1. MgPt2Ga2 [P-3m1]: r²SCAN+rVV10 ρ_calc 11.02 g/cm3, atomisation energy per atom 4.74 eV per atom, density of states at the Fermi energy 0.303 per eV per atom